Calculated properties

LuTi2AlGa3 (Fmm2)
functional: LDA
remark: doubtful: it includes the strain energy of another functional's geometry
formation energy referenced to the I4/mmm phases of LuTi$_2$Ga$_4$ and LuTi$_2$Al$_4$: -3.906 meV per atom